Simulation summary

hybrid DFT (HSE06) predicts that a vanadium-for-In substitution in bixbyite diindium trioxide (#206) (charge +1, spin 1/2, on the In site with 6 O at a mean 2.19 Å, about C2 symmetry, nucleus: In with 6 O at 2.13 to 2.26 Å, 3.35 Å from the atom with the most spin, mean of 2 alike) (remark: the isotropic part lacks core polarization) has an isotropic part of the ¹¹⁵In hyperfine interaction of 101 MHz and an axial component of the ¹¹⁵In hyperfine tensor, (A∥ − a_iso)/2 of 2.76 MHz.